Calculated properties

CsCl-type cobalt monosilicide (space group Pm$\bar{3}$m), niobium dopant on a cobalt site (NbCo), 12.5% Nb doping by HSE03 -> electronic DOS in a window of about ±0.4 eV centered on the Fermi energy 0.282 states/eV per atom, degree of spin polarisation around E$_F$ 11.02 %
Ba$_3$GeO (space group Pnma), (001) surface, thickness t = 3.7 Å by r²SCAN -> CBM depth below vacuum 1.99 eV
Fr$_3$RbCu$_3$Ag (space group Fmmm) by GGA-PBEsol -> Hill shear modulus 6.53 GPa, Hill-averaged Young's modulus 16.28 GPa, highest phonon frequency at q = 0 for the cell used in the calculation 81.57 1/cm, ΔE$_{mix}$ vs. Pmmm Fr$_3$RbAg$_4$ and Pmmm Fr$_3$RbCu$_4$ 2.449 meV/atom, polycrystalline Poisson's ratio ν (Hill average) 0.248, longitudinal sound speed in the polycrystalline material 1.815 km s⁻¹
In$_6$NP$_4$As (space group R3), silicon dopant on a phosphorus site (SiP) (site 2 of 2), 1 in every 8 substituted by HSE -> calculated widest band gap in the vicinity of the Fermi level 0.418 eV, calculated HOMO-LUMO gap 0.000 eV
CaMgGe (space group Pnma), (100) surface, thickness t = 7.4 Å by r²SCAN+rVV10 -> E$_{surf}$ 1.01 J m⁻²
Ba$_2$Ca$_4$Bi$_3$F$_2$ (space group I4/mmm), neutral hydrogen interstitial defect (H$_{i}$), 33-atom supercell by r²SCAN -> greatest distance moved by any host atom 0.173 Å
Ag2CO3 (space group P21/m), Lu substituting for Ag, 12.5% Lu by DD-r²SCANH -> calculated widest band gap in the vicinity of the Fermi level 2.175 eV, calculated HOMO-LUMO gap 2.175 eV [experiment: undoped Ag2CO3 (monoclinic, P21/m): band gap 2.5 eV]
Ca$_2$InGaN$_2$ (space group P4mm), cadmium dopant on a gallium site (CdGa), 1 in every 4 substituted by GGA-PBEsol (remark: doubtful) -> substitutional energy 1.06 eV
Ta8Au (space group I4/mmm), (001) surface, 5.1 Å film by HISS -> electronic DOS in a window of about ±0.2 eV centered on the Fermi energy 0.768 states/eV per atom
InGa$_3$Al$_2$N$_6$ (space group P3m1) by r²SCAN -> lattice parameter a 3.214 Å, unit-cell edge length c 15.76 Å
Nb$_4$FeP (space group P4/mcc), tantalum dopant on a niobium site (TaNb), 1 in every 16 substituted by MACE-MPA-0 (machine-learned potential) -> substitutional energy -0.04 eV
BiGaO$_3$ (space group Pmc2$_1$), (010) surface, thickness t = 5.9 Å by r²SCAN -> E$_{surf}$ 1.10 J m⁻²